Simulation summary

Q: What does r2SCAN on HSE06 geometries give for a Sr–Ti defect pair (Sr_Hf–Ti_Hf) in m-HfO2 (charge -1, spin 1/2, about C1 symmetry, nucleus: Hf with 7 O at 1.98 to 2.31 Å, 2.2 Å from the atom with the most spin) (remark: this charge is never the stable one)?
A: The net spin within the atom's Voronoi cell is -0.012 electrons.